formula & symmetry & system & theory & result \\
\hline
Ag6BaF12 & R-3m, rhombohedral & (10-11) facet, top layer Ag (out of AgF2), then 2 F (out of AgF2) and 2 F, from the bulk band edges & r2SCAN & IP 7.05 eV \\
α-PbO2-type zinc fluoride & - & (011) facet, top layer F, then Zn, from the bulk band edges & HSE06 & EA 3.19 eV \\
C6H4Cl3CsN2O3 & P21/m, monoclinic & (110) facet, top layer a half layer of H, then 2 H, N, O, a half layer of H and OCl, from the bulk band edges & r²SCAN+rVV10 & IP 5.29 eV \\
SnTaS2 & P63/mmc & (0001) surface, ending in Sn over S & r2SCAN & work function 3.25 eV \\